{"formula": "reaction Ru(EtCp)2(g) + CH3OH(g) → Ru(s) + 2 EtCpH(g) + HCHO(g)", "case": "EtCpH: 1-ethylcyclopentadiene", "xc": "CCSD(T) with measured sublimation enthalpies", "reaction enthalpy at 298 K [eV]": 1.57}
{"formula": "zinc-blende GaAs", "sg": "F-43m", "case": "Ga on As's site, charge +1, spin 3/2, about Td symmetry, nucleus: Ga with 4 As at 2.45 to 2.46 Å, 4.72 Å from the atom with the most spin, mean of 12 alike", "xc": "hybrid DFT (HSE06)", "remark": "the ground state is unsure", "site spin magnetisation (Voronoi-cell integration) [electrons]": -0.002, "s-projected spin magnetization within the atom's PAW sphere [electrons]": -0.001, "p-orbital spin population in the atom's PAW sphere [electrons]": -0.003, "integrated d spin density inside the atomic PAW sphere [electrons]": 0.001}
{"formula": "perovskite SrTiO₃ supercell of 4 formula units with 2 Ti replaced by Ta and 1 Sr removed", "case": "most stable configuration found, fully relaxed cell, C2 symmetry", "xc": "r²SCAN+rVV10", "remark": "not checked against measurements; its symmetry isn't settled", "O-projected weight of the valence band edge": 0.98, "normalised weight w_Ti at the conduction band edge": 0.64, "normalised weight w_Ta at the conduction band edge": 0.29}
{"formula": "gaseous ZnCl(OMe)", "case": "name: chloro(methoxo)zinc", "xc": "ωB97X-D3(BJ)", "r(Zn-Cl) [Å]": 2.085, "r(Zn-O) [Å]": 1.764, "Cl–Zn–O valence angle [°]": 176}
{"formula": "gas-phase reaction Al(nPr)3 → Al(nPr)2 + nPr", "xc": "ωB97M-V//PBE0-D3(BJ)", "remark": "not checked against measurements", "BDE at 298 K [kJ mol⁻¹]": 339.1, "reaction Gibbs energy, ΔrG, at T = 298 K and p = 1 bar [kJ mol⁻¹]": 276, "reaction Gibbs energy, ΔrG, at T = 500 K and p = 1 bar [kJ mol⁻¹]": 231, "reaction Gibbs energy, ΔrG, at T = 700 K and p = 1 bar [kJ mol⁻¹]": 186}
{"formula": "indium gallium oxide (amorphous, 1 In per 1 Ga)", "case": "O atom (bonded to 2 In and 1 Ga; 3.66 Å from the defect) at interstitial H (charge +1; as a hydroxyl; nearest metals In at 2.6 Å, In at 2.7 Å, Ga at 2.8 Å, In at 2.8 Å and Ga at 2.9 Å)", "xc": "DFT (r2SCAN)", "remark": "not checked against measurements; a learned potential made the glass; without the cell's charged background, about 0.2 eV higher per unit of positive charge; with the core hole its sign may differ", "O 1s binding energy shift in the initial-state approximation, relative to the O mean in the pristine film [eV]": -0.26, "defect-induced initial-state shift in the O 1s binding energy of the same atom [eV]": 0.20}
{"formula": "gaseous SiFBr", "case": "name: bromofluorosilylene", "xc": "ωB97M-V//ωB97X-D3(BJ)", "VIE [eV]": 10.21, "adiabatic IP [eV]": 9.88}
{"formula": "wurtzite GaN", "sg": "P63mc", "case": "Al on Ga's site next to a vacancy of Ga, charge -3", "xc": "DFT (r2SCAN)", "remark": "such values missed their lab check", "initial-state shift in N 1s core-electron binding energy (ΔCEBE) from its perfect-crystal value, for a single atom 1.2 Å from the defect center [eV]": -2.93, "initial-state N 1s BE shift vs. the perfect crystal (avg. of 2 atoms, 2.5 Å from defect center) [eV]": -1.23, "initial-state N 1s BE shift vs. the perfect crystal (avg. of 2 atoms, 2.7 Å from defect center) [eV]": -2.55, "initial-state shift in N 1s core-electron binding energy (ΔCEBE) from its perfect-crystal value, for a single atom 3.4 Å from the defect center [eV]": -1.20, "initial-state shift in N 1s core-electron binding energy (ΔCEBE) from its perfect-crystal value, for a single atom 3.5 Å from the defect center [eV]": -2.53}
{"formula": "α-Al2O3", "sg": "R-3c", "case": "Si on Al's site next to interstitial H, charge -1, spin 1/2, about C3 symmetry, nucleus: Al with 6 O at 1.88 to 1.96 Å, 3.1 Å from the atom with the most spin", "xc": "hybrid DFT (HSE06)", "²⁷Al nuclear quadrupole coupling constant (NQCC) [MHz]": 2.13, "asymmetry parameter η": 0.00, "site spin magnetisation (Voronoi-cell integration) [electrons]": 0.000, "s-projected spin magnetization within the atom's PAW sphere [electrons]": -0.001, "p-orbital spin population in the atom's PAW sphere [electrons]": -0.001, "integrated d spin density inside the atomic PAW sphere [electrons]": -0.001}
{"formula": "amorphous In-Ga-Zn-O (In:Ga:Zn = 1:2:1)", "case": "Ga atom (neighbours O at 1.81, 1.84, 1.86 and 1.89 Å; nearest metal Ga at 3.01 Å; 3.99 Å from the defect) at an O vacancy (charge +1; the missing O was bonded to 3 Ga; nearest metals Ga at 1.7 Å, Ga at 1.9 Å, Ga at 2.6 Å, Ga at 3.4 Å and Zn at 3.4 Å)", "xc": "LAK on r²SCAN geometries", "remark": "a learned potential made the glass; this form is never the stable one in HSE06", "s-projected atomic spin population (PAW sphere) [electrons]": -0.001, "p-orbital spin population in the atom's PAW sphere [electrons]": -0.001, "on-site d spin population (PAW sphere) [electrons]": 0.001}
{"formula": "bare molybdenum(110)", "case": "reaction Mo(cht)(CO)3 → Mo(cht)(CO)2* + CO* (Mo(cht)(CO)3 = tricarbonyl(cycloheptatriene)molybdenum) at a full inhibitor layer of butanal (bound by butanal → C4H7O* + ½ H2; 5.9 per nm²), lateral cell area 1.54 nm², under 10 Pa of gas", "xc": "transition-state theory on rev-vdW-DF2//r²SCAN+rVV10", "remark": "not checked against measurements; from a constrained structure, not a true saddle; with estimated vibrations", "decadic logarithm of the rate coefficient in s⁻¹ for reaction out of the adsorbed state at 250 °C": -36.3}
{"formula": "surface-fluorinated β-Ga₂O₃(010), 11.6 F nm⁻²", "case": "ligand transfer F* + Al(CH3)3 → CH3* + AlF(CH3)2, which hands CH3 to a top Ga atom (originally bonded to 3 F and 2 O; already with 2 CH3 in place of as many F; already 2.8 Å from its original site), surface unit cell of 1.37 nm²", "xc": "HSE06-D3(BJ)//r²SCAN+rVV10", "remark": "r2SCAN+rVV10 missed its lab check on barriers; a barrierless path may exist; a higher saddle may lie on the way; a lower path may exist; a surface atom is also pulled from its site; the surface is metastable, as it has a lower form", "ΔE‡ relative to the adsorbed state [eV]": 0.97, "energy of the TS referenced to the separated reactants [eV]": -0.42, "barrier for the reverse step, starting from the adsorbed products [eV]": 0.91}
{"formula": "ZnSe", "case": "Fe at an interstitial site", "xc": "r²SCAN with HSE06 band edges", "remark": "a lower state may be missing; a further charge may be stable", "highest stable charge state [e]": 2, "lowest stable charge state q [e]": 0.00}
{"formula": "an isolated pair of neutral N and Zn atoms", "case": "lowest electronic state found, relative to the separate atoms", "xc": "scalar-relativistic CCSD(T)", "remark": "not checked against measurements", "interatomic potential energy U(r) at r = 1.8 Å [eV]": 0.269, "interatomic potential energy U(r) at r = 2 Å [eV]": 0.024}
{"formula": "monoclinic P21/c Hf₀.₅Zr₀.₅O₂ with 9.38% cation-site Ca doping and 4.69% of O sites vacant for charge compensation", "case": "zero stress, one Zr₁₅Hf₁₄Ca₃O₆₁ special quasirandom structure (SQS)", "xc": "DFT-LDA", "mean static k value at fixed strain": 17.7, "smallest eigenvalue of the static εr tensor at zero strain change": 15.5, "middle eigenvalue of the static dielectric tensor at fixed strain": 18.1, "maximum principal value of the clamped static dielectric tensor (constant strain)": 19.3}
{"formula": "gaseous MoO2FCl", "case": "name: chlorofluorodioxomolybdenum", "xc": "B2GP-PLYP-D3(BJ)//ωB97X-D3(BJ)", "remark": "not checked against measurements", "EA_v [eV]": 1.21, "adiabatic EA [eV]": 2.12, "vertical detachment energy (VDE) of the anion [eV]": 2.58}
{"formula": "a-SiO₂ (4.1 OH/nm²)", "case": "MoOCl4 adsorbed on a full inhibitor layer of bis(dimethylamino)dimethylsilane (bound by SiMe2(NMe2)2 + H* → SiC4H12N* + C2H7N; 2.1 per nm²), 1.45 nm² surface unit cell", "xc": "r²SCAN+rVV10", "remark": "not checked against measurements; one patch of a glass that a learned potential made; the adsorbed precursor is ionized, so this holds only at about one per cell; the slab has a lower form", "energy of molecular adsorption, with negative values meaning bound [eV]": -0.87}
{"formula": "rutile phase of TiO₂", "case": "(111) film coherently strained to RhO₂, space group C2/m", "xc": "r²SCAN+rVV10", "remark": "not checked against measurements; its symmetry isn't settled", "average length of the bonds to titanium [Å]": 1.943, "shortest Ti bond length [Å]": 1.885, "ECN of Ti": 5.9, "Δr_max(Ti) from the ideal site [Å]": 0.13, "Δr_max(O) from the ideal site [Å]": 0.02}
{"formula": "amorphous In-Ga-Zn-O (In:Ga:Zn = 2:2:1)", "case": "In atom (bonded to 5 O at 2.06 to 2.23 Å), no defects, quench #4", "xc": "DFT (r2SCAN)", "remark": "such values missed their lab check, which had only other elements; a learned potential made the glass; the sign means little, as η is near 1", "¹¹⁵In quadrupolar coupling constant C_Q [MHz]": -152, "electric field gradient asymmetry parameter": 0.98}
{"formula": "N–Si bond scission of SiN* to N* + Si* over the Al/Sc termination of Al₃Sc(111)", "xc": "r²SCAN+rVV10//rev-vdW-DF2", "remark": "the same calculation in rev-vdW-DF2 missed its lab check", "barrier height from the adsorbed reactant to the transition state [eV]": 0.90}
{"formula": "Si nitride Si-N bond cleavage by HF₂⁻ (Si(NH₂)₂F-NHSiH₃ cluster, aqueous phase)", "case": "3 additional explicit water molecules, 1 M etchant, associative mechanism", "xc": "DLPNO-CCSD(T)/CBS//B3LYP-D4 plus ωB97M-V/SMD solvation", "remark": "this method missed its lab check", "ΔG(separated reactants → adduct IM3) at 25 °C [kJ mol⁻¹]": 3.8, "ΔG_TS4 relative to the sum of the isolated reactants (H transfer, T = 25 °C) [kJ mol⁻¹]": 21.7, "ΔG of adduct intermediate IM4 with respect to the separate reactants at 25 °C [kJ mol⁻¹]": 18.4, "Gibbs energy change from the separated reactants to the fifth transition state (Si–N bond rupture) at 25 °C [kJ mol⁻¹]": 21.9, "product-complex free energy at 25 °C, referenced to the free reactants [kJ mol⁻¹]": -46.8}
{"formula": "the gas-phase ion-pair formation e⁻ + SnCl4(NCMe) → SnCl3(NCMe)⁺ + Cl⁻ + e⁻", "case": "NCMe: acetonitrile", "xc": "r²SCAN-D4//ωB97X-D3(BJ)", "remark": "not checked against measurements", "0 K thermochemical limit for the reaction [eV]": 6.58}
{"formula": "dimerized Si(100)-(2×1) with each dimer atom's dangling bond saturated by one H", "case": "ordered monolayer of the alkene C14H25F3 (Si-H* + R-CH=CH2 → Si-CH2CH2R*, R = 12,12,12-trifluorododecyl), grafting density 3.38 molecules/nm², 2 per simulation cell", "xc": "BEEF-vdW on rev-vdW-DF2 geometries", "remark": "not checked against measurements", "ΔE_rxn per molecule (vs uncoated surface + gas, negative if favourable) [eV]": -2.08}
{"formula": "amorphous form of In₂O₃", "case": "In atom (bonded to 5 O; 3.75 Å from the defect) at an O vacancy holding one H (charge -1; as H on metal; the missing O was bonded to 3 In; nearest metals In at 1.8 Å, In at 1.9 Å, In at 2.2 Å, In at 3.5 Å and In at 3.5 Å)", "xc": "DFT (r2SCAN)", "remark": "such values missed their lab check, which had only other elements; a learned potential made the glass; it may ionize in a larger cell; metals trap two of the electrons, and in HSE06 such forms are almost never as stable as charge +1", "¹¹⁵In quadrupolar coupling constant C_Q [MHz]": -377, "electric field gradient asymmetry parameter": 0.63}